First-principles data

r²SCAN+rVV10 run on HfF4(100) with one added HfF4 unit, reaction HfH2* + 2 F* → HfH2F2(g) at the added Hf atom (originally bonded to 6 F), 1.52 nm² cell (remark: not checked against measurements) finished: etch product desorption energy = 2.44 eV
rev-vdW-DF2//r²SCAN+rVV10 run on fluorinated α-Al2O3(0001), with 10.2 F per nm², reaction Al(NH2)* + 2 F* → Al vacancy + AlF2(NH2)(g) at a top Al atom (originally bonded to 3 F and 3 O), in a rebuilt form of the surface, 1.37 nm² cell (remark: not checked against measurements; the surface has many rebuilt forms, and lower ones may exist) finished: etch product desorption energy = 4.91 eV
RPBE//r²SCAN+rVV10 run on (10-10)-oriented LaCl3 surface, reaction La(C2H5)* + 2 Cl* → La vacancy + LaCl2(C2H5)(g) at a top La atom (originally bonded to 8 Cl), surface area of 1.96 nm² per cell (remark: not checked against measurements) finished: etch product desorption energy = 1.79 eV
RPBE//r²SCAN+rVV10 run on α-AlF3(01-12), six-coordinated site, reaction AlBr* + 2 F* → Al vacancy + AlF2Br(g) at a top Al atom (originally bonded to 6 F), surface area of 1.92 nm² per cell (remark: not checked against measurements) finished: etch product desorption energy = 3.03 eV